Calculated properties

| Crystal | Case | Theory | Shortest Mg-O bond distance [Å] | d_max(Mg–O) [Å] | Mg–W bond length to the adsorbate [Å] |
|---|---|---|---|---|---|
| bare MgO(100) | surface Mg atom (bonded to 5 O, and to W of the adsorbate; level with the adsorbate-free surface's top heavy atom) beside intact adsorbed W(CO)6, coverage 0.71 per nm² | r2SCAN+rVV10 | 2.01 | 2.12 | 3.40 |